DFT results

With ωB97M-V/SMD//B3LYP-D4, we obtain for the aqueous HO2⁻ etch step that breaks the Ge-O bond of the GeO2 model cluster Ge(OH)3-OGe(OH)3 but not the etchant's O-O bond (microsolvated by 3 extra waters, 1 mol/L etchant, associative route) (remark: this method missed its lab check) a Gibbs energy change ΔG for forming the prereaction complex from the separated reactants at 25 °C of -17.5 kJ mol⁻¹, a G_rel of the Ge–O bond-forming, H-transfer transition state TS1 (25 °C, zero at separated reactants) of -0.8 kJ mol⁻¹, a free energy ΔG of the reaction intermediate referenced to infinitely separated reactants (adduct, 25 °C) of -32.9 kJ mol⁻¹, a ΔG of TS2 vs. separated reactants (Ge–O cleavage, 25 °C) of 13.2 kJ mol⁻¹ and a Gibbs free energy of the product complex relative to the separated reactants at 25 °C of -27.6 kJ mol⁻¹. With r²SCAN+rVV10, we obtain for an unsupported 4-cation-layer (001) slab cleaved from ferroelectric o-HfO2 (Pca21) (bulk polarization along c, pristine surfaces, named by the polarization of the unrelaxed slab) (remark: not checked against measurements) an energy of the parent bulk crystal relative to the bulk monoclinic (P21/c) phase of 44.8 meV per cation. Calculations on the reaction Co(CH3CH(CH2)CH3)Cl* → Co(CH3C(CH2)CH3)Cl* + H* on Al/Co-terminated CoAl(110) with harmonic transition-state theory on r²SCAN+rVV10//rev-vdW-DF2 (remark: the same calculation in rev-vdW-DF2 missed its lab check on barriers; the energy of spin polarization is rev-vdW-DF2's; the barrier may be too low, as DFT didn't follow the whole path; the saddle is mainly another motion than the bond's breaking; the slab's lower magnetic state isn't used) yield a log10 of the site-normalized backward rate constant in s⁻¹ at unit coverages, 300 °C of 1.7. With r²SCAN+rVV10, we obtain for SF4 on amorphous SiO2 with 4.1 OH/nm² (non-dissociative adsorption, θ = 0.69 nm⁻²) (remark: this method missed its lab check; one small patch, and a learned potential made the glass; the surface is metastable, as it has a lower form) an adsorption energy E_ads (negative = exothermic) of -0.64 eV. Calculations on gaseous ZrCp(NMe2)3 (name: (cyclopentadienyl)tris(dimethylamido)zirconium) with binary-encounter-Bethe (BEB) theory on Hartree-Fock orbitals with an ωB97M-V threshold (remark: not checked against measurements; Hartree-Fock's electronic state may differ from DFT's) yield an electron-impact TICS at 8 eV of 0.216 Å², an electron-impact TICS at 10 eV of 1.20 Å², an electron-impact TICS at 12 eV of 2.90 Å², an electron-impact TICS at 15 eV of 6.13 Å², an electron-impact TICS at 20 eV of 14.0 Å² and an electron-impact TICS at 30 eV of 25.9 Å². With r²SCAN+rVV10, we obtain for polar orthorhombic (space group No. 29) ZrO2 co-substituted with La (12.5% of cation sites) and Ge (6.25% of cation sites) plus compensating O-site vacancies (3.12% of O sites) (zero external stress, single Zr26La4Ge2O62 SQS cell, concerted ferroelectric switching by O migration across the cation layers via Pbcm) (remark: this method missed its lab check; the polar phase is strongly distorted; a more distorted form of the stress-free polar phase is lower; includes an atom's hop to another site; real films switch at far lower fields) an E_c (intrinsic, max. path slope, forward) of 19.4 MV/cm and an intrinsic coercive field from the maximum slope of the switching path, backward of 31.1 MV/cm. With RPBE//rev-vdW-DF2, we obtain for the reaction Ru(PhEt)(chd)* + O* → Ru(PhEt)* + cyclo[CH(O)CH2CH2CHCHCH]* on Ru(0001) precovered with 7.5 O per nm² (1.59 nm² cell, PhEt: ethylbenzene, chd: 1,3-cyclohexadiene) (remark: only an estimate, as no saddle converged) an E_act vs. separately adsorbed reactants of 1.56 eV. Calculations on Al on Ti's site in tetragonal SrTiO3 (I4/mcm) (charge -1) with r2SCAN meta-GGA yield an O Bader charge (mean of 6 atoms, 1.9 Å from defect centre) of -1.42 e, a Bader partial charge q on one strontium atom lying 3.3 Å from the defect center of 1.62 e, a Sr Bader charge (mean of 7 atoms, 3.4 Å from defect centre) of 1.62 e, a Ti Bader charge (mean of 2 atoms, 3.8 Å from defect centre) of 2.28 e and a Bader partial charge q on one oxygen atom lying 4.4 Å from the defect center of -1.32 e. Calculations on a free-standing (112) slab, 1.74 nm thick, of TaP (#109) (asymmetric slab of 16 atomic layers, Ta-terminated top surface) with PBEsol on rescaled r²SCAN geometries (remark: functionals differ widely on its moments) yield a largest atomic moment, m_max of 0.00 Bohr magnetons. Calculations on Hf0.5Zr0.5O2:Ge (Pca2₁, Ge on 6.25% of cation sites) (+1% biaxially strained (111) film, disorder represented by a single Hf15Zr15Ge2O64 SQS, concerted polarization flip via Pbcm as the oxygens pass between cations from one side of their plane to the other) with GGA-PBEsol (remark: not checked against measurements) yield a barrier height for polarization switching of 176.8 meV per formula unit, an energy offset of the reversed-polarization state from the starting state, without dopant migration of 4.6 meV per formula unit and a spontaneous polarization P_s (half the switched charge along c) of 78.0 μC/cm². Calculations on an O vacancy near the interface of SiO2 on polar GaN surfaces (amorphous SiO2 on GaN(000-1) (N face), interface no. 2, 4.8 Å from the interface into the SiO2, site with 2 Si nearest neighbours) with r2SCAN meta-GGA (remark: one site in one model; a nearby site is lower; a lower state of another sort isn't counted; the same calculation in HSE06 missed its lab check) yield a +2/0 CTL relative to the GaN VBM of 0.63 eV. Calculations on the reaction Si-C + NH3 → Si-NH2 + H-C of one molecule with one Si-C bond in hydrogenated amorphous silicon carbonitride (a-SiCN:H, 21 at.% H, Si46N32C26H28 cell) (for a single bond of 1.9 Å chosen as representative, the attacked Si having 2 N and 2 C nearest neighbours and the leaving C having 2 H and 2 Si at 107°, 110° and 112° to the bond, molecule adjacent prior to reaction) with r²SCAN+rVV10 (remark: the glass is a bond-switching model; other bonds change too) yield an atoms-in-molecules (AIM) charge on the Si undergoing attack of 2.82 e, a QTAIM charge of the leaving C atom of -1.37 e, a QTAIM charge of the molecule's N atom of -1.51 e and a Bader charge on the transferred H atom of 0.47 e. Calculations on the hcp Ru(0001) / one sheet of h-BN / hcp Ru(0001) junction (stacking order bottom→top, 13:16:13 surface-cell matching, strains up to 1.4%, each layer's close-packed direction rotated by 14°, then 14°, relative to the one beneath, sheet aligned by its zigzag rows) with r²SCAN+rVV10 (remark: an idealized interface; a layer is distorted or partly rebuilt) yield a net Bader charge per unit area of the lower Ru of 0.8 e/nm², a net Bader charge per area of the h-BN of -1.5 e/nm² and an electrons lost per unit area by the upper Ru (Bader analysis, negative if gained) of 0.7 e/nm². With PBE0-D3(BJ)//ωB97X-D3(BJ), we obtain for the Cu + CH3Cl product channel of the gas-phase CuCl + CH3 reaction (remark: the same calculation in ωB97M-V missed its lab check on activation energies) an activation enthalpy at 298 K relative to the separated reactants on the doublet surface of 24.1 kJ mol⁻¹. Calculations on SiHCl on Si/Ti-terminated Ti5Si3(0001) with optB88-vdW//rev-vdW-DF2 (remark: the same calculation in rev-vdW-DF2 missed its lab check; the program warned about an electronic state) yield a formation energy (gas-phase references: SiH4, HCl, H2) of -2.58 eV. Calculations on the surface dissociation step CH3Cl* + * → CH3* + Cl* on Al/Sc-terminated Al3Sc(111) with harmonic transition-state theory on rev-vdW-DF2 (remark: this method missed its lab check on barriers) yield a log10 of the forward rate constant in s⁻¹ at 200 °C of 8.5, a log10 of the forward rate constant in s⁻¹ at 300 °C of 9.4, a log10 of the forward rate constant in s⁻¹ at 400 °C of 10.1, a log10 of the site-normalized backward rate constant in s⁻¹ at unit coverages, 300 °C of -5.3 and a log₁₀ of the surface reaction probability per collision from the gas phase at 300 °C of -0.7.